Simulation summary

SiAl<sub>2</sub> in P-3m1, (10-10) face, t<sub>film</sub> = 7.4 Å / LDA (VWN) (remark: doubtful: it includes the strain energy of another functional's geometry) / specific surface energy: 1.0 J/m2
HfVTe<sub>4</sub> in P2/m / r2SCAN meta-GGA / magnetic moment per atom: 0.2 μB per atom
GeSb2SeTe3 in R3m, Cl substituting for Se, under -1.5% of biaxial strain in the (0001) plane (on the ordered crystal's own axes), 1 in 4 / DFT-LDA / theoretical occupied-unoccupied gap: 0.000 eV
Ta<sub>2</sub>NbC<sub>3</sub> in Immm, (001) face, t<sub>film</sub> = 14.3 Å / DFT-LDA (remark: doubtful: it includes the strain energy of another functional's geometry) / specific surface energy: 3.8 J/m2